Formula  Functional  Theoretical Eg^KS(zinc-blende phase) − Eg^KS(initial phase) [eV]  ΔV/V_initial (initial phase → zinc blende) [%]
NaCl-type RbI  the relaxation of a second structure type (r2SCAN)  -0.09  40.8